Calculated properties

Formula, System, Method, Remark, "Free energy of reaction (each gas at 1 bar, 25 °C) [eV]", "Free energy of reaction (each gas at 1 bar, 400 °C) [eV]", "Free energy of reaction (each gas at 1 bar, 900 °C) [eV]"
a-La₂Si₂O₇, "reaction Si-O + H2 → Si-H + H-O of one molecule with one Si-O bond, one representative site: d(Si–O) = 1.63 Å, attacked Si neighbors 4 O, leaving O neighbors 1 Si + 2 La, ∠Si–O–X = 103°, 134° from this bond", r2SCAN+rVV10, this method missed its lab check on reaction energies; a learned potential made the glass; other bonds change too; the search is unsure in glasses with a metal, 2.70, 3.17, 3.81